DFT results

At the HSE06 level, Ba incorporated on the La sublattice (BaLa) (site 2 of 2) in La2YScO6 (Pm, monoclinic) (1 in every 8 substituted) shows a theoretical widest gap near the Fermi level of 4.809 eV, a theoretical gap between filled and empty levels of 0.000 eV, a net spin moment of the cell of 1 μB and a largest spin moment on one atom of 0.207 μB.

According to DSH, a neutral Cl interstitial (Cl_{i}) in ilmenite-type NaMnCl3 (supercell size: 30 atoms) has a theoretical widest gap near the Fermi level of 3.989 eV, a theoretical gap between filled and empty levels of 2.281 eV, a net spin moment of the cell of 29 μB and a largest spin moment on one atom of 4.700 μB.

According to HSE06, Cl incorporated on the Se sublattice (ClSe) (site 1 of 2) in Cd2HgSeTe2 (P3m1, trigonal) (1 in every 6 substituted) has a theoretical widest gap near the Fermi level of 0.357 eV and a theoretical gap between filled and empty levels of 0.000 eV.

At the HSE06 level, a neutral vacant S site (VS) (next to 2 Cu and 2 Pt) in PtCuPS2 (Cmc21, orthorhombic) (supercell size: 30 atoms) shows a theoretical widest gap near the Fermi level of 0.357 eV and a theoretical gap between filled and empty levels of 0.357 eV.